* HfTaSSe3 [Cm, monoclinic], 2D sheet, layer count 1: PBE+D3(BJ) (remark: doubtful) work function 4.9 eV